- VV⁰ in 3C-SiC with side C+C at (+2, +2, +2)% strain: r²SCAN no-phonon line energy 1.196 eV, Huang–Rhys vibronic coupling parameter S 2.71, z component of the Stark dipole -3.60 D